Computed values

## perovskite SrTiO3 with 4 Zr for Ti in 8 formula units, one quasi-random cell, stress-free
LDA results
remark: not checked against measurements
E_form from 0.5 perovskite-type SrTiO3 and 0.5 perovskite-type SrZrO3: 99.7 meV per formula unit